{"formula": "cubic PdCd3 intermetallic", "sg": "No. 221", "case": "(111) slab, slab thickness = 4.8 Å", "xc": "PBE", "work function [eV]": 4.21}
{"formula": "tetragonal Fe2CoPd intermetallic", "sg": "No. 123", "case": "(110) slab, slab thickness = 7.8 Å", "xc": "PBE", "work function [eV]": 4.63}
{"formula": "hexagonal ordered Hf0.25Ti0.75(0001) surface", "sg": "No. 194", "case": "slab thickness = 7.0 Å", "xc": "PBEsol", "work function [eV]": 4.45}
{"formula": "L12 MnPt3(111) surface", "case": "slab thickness = 6.7 Å", "xc": "PBEsol", "work function [eV]": 5.39}
{"formula": "monoclinic ZrSnTe4 (zirconium tin telluride)", "sg": "No. 10", "case": "atomically thin sheet, 2-layer", "xc": "PBE+D3(BJ)", "work function [eV]": 5.19}
{"formula": "gallium(II) selenide (GaSe)", "case": "Hg atom occupying a Ga lattice site in a sheet, doped with 12.5% mercury, biaxially strained in-plane by -1%", "xc": "HSEsol", "remark": "doubtful: differences from other cells or methods may come from unequal k-meshes, smearings or other settings", "work function [eV]": 6.43}
{"formula": "orthorhombic ordered Zr0.5Ti0.5Si2(110) surface", "sg": "No. 22", "case": "slab thickness = 8.5 Å", "xc": "r2SCAN", "work function [eV]": 3.98}
{"formula": "Pt2Mo-type VNi2(001) surface", "case": "slab thickness = 3.7 Å", "xc": "LDA", "work function [eV]": 5.35}